ordered Si$_{0.5}$Ge$_{0.5}$O$_{2}$ (I-4) was studied in r2SCAN meta-GGA (remark: doubtful), where its hole mass (harmonic mean over directions) equals 4.971 m_e.
K$_{2}$PbTa$_{2}$O$_{7}$ (I4/mmm) was studied in DFT-LDA, where its hole mass (harmonic mean over directions) equals 1.040 m_e, its shear modulus (Hill average) equals 61.70 GPa, its Young's modulus (Hill average) equals 158.8 GPa, its elastic constant C11 equals 324.1 GPa and its elastic constant C12 equals 63.69 GPa.
Within r2SCAN+D3(BJ)-ATM, Sn2Zn3Te2O3 (P1) is found to have a hole mass (harmonic mean over directions) of 0.305 m_e.
Within DFT-LDA, CdZnS2 (P3m1) (+2% biaxial strain in the (0001) plane, other dimensions held) is found to have a hole mass (harmonic mean over directions) of 0.417 m_e, an energy relative to the unstrained cell of 8.186 meV/atom and a mean in-plane stress, positive in tension of 2.933 GPa.
B6P5As (Cm) was studied in GGA-PBEsol, where its hole mass (harmonic mean over directions) equals 0.277 m_e.
Within r2SCAN meta-GGA, Sr$_{4}$PbS$_{5}$ (I4/mmm) is found to have a hole mass (harmonic mean over directions) of 0.264 m_e.
Within r2SCAN meta-GGA, Ca2Ta2O7 (Fd-3m) (+1.6% uniaxial strain along [111]) is found to have a hole mass (harmonic mean over directions) of 1.738 m_e, an energy relative to the unstrained cell of 2.734 meV/atom and a uniaxial stress, positive in tension of 4.508 GPa.
Within GGA-PBEsol, C$_{8}$O$_{4}$S$_{2}$ (Pnnm) is found to have a hole mass (harmonic mean over directions) of 1.359 m_e.